{"compound": "TiN", "space_group": "Fm-3m", "system": "dissolved Re, rich limits set by the pure elements or spontaneous vacancies, ignoring other compounds", "method": "RPBE on r2SCAN geometries", "remark": "not checked against measurements", "Q_int (equilibrium, Ti-rich, from the most stable site) [eV]": 8.01, "Q_int (equilibrium, N-rich, from the most stable site) [eV]": 9.77}